DFT results

(2×2) reconstruction of clean GaAs(111)B, neutral Zn atom on Ga's site, 1.66 nm² slab cell
functional: RPBE//r²SCAN+rVV10
remark: r2SCAN+rVV10 missed its lab check; may include the trapping of the dopant's carrier
energy change on moving the atom from the sixth layer to the second layer: 0.37 eV
segregation energy to the 4th atomic layer from the 6th (negative = energetically favored): -0.02 eV

α-MoSi2 (I4/mmm, No. 139), Si on the Mo site (SiMo)
functional: DFT (PBEsol)
remark: not checked against measurements
P_min, lowest principal value of the elastic dipole tensor Pij (P > 0 for expansion): -2.3 eV
P2, elastic dipole tensor eigenvalue with P1 ≤ P2 ≤ P3 (positive for expansion): 5.7 eV
elastic dipole tensor, max. principal value (> 0 for expansion): 10.7 eV

tetragonal (P42/nmc) ZrO2:La,F with La at a cation-site fraction of 6.25% and F at an anion-site fraction of 3.12%, unstressed, disorder represented by a single Zr30La2O62F2 quasirandom cell
functional: DFT (PBEsol)
remark: the same calculation in r2SCAN+rVV10 missed its lab check
direction-averaged clamped-strain static permittivity: 50.7
smallest eigenvalue of the static εr tensor at zero strain change: 21.6
intermediate principal low-frequency dielectric constant at constant strain, ionic plus electronic: 61.7
largest principal static dielectric constant at fixed strain: 68.9

Si0.5Ge0.5(100)-(2×1) slab whose dimer atoms each carry one H, C atom (in C5H3F6O2; bonded to H and 2 C) of reacted hexafluoroacetylacetone (enol) (turned into C5H3F6O2 (with H from the slab, on Si)), adsorbed at an areal density of 0.82/nm²
functional: HSE06 ΔSCF on r²SCAN+rVV10 geometries
remark: its lab check passed, but had no case like this; one random arrangement of the alloy; other products may be lower
binding energy Eb of the carbon 1s level with respect to the vacuum level of the surface without adsorbates (calibrated to one measured line): 289.54 eV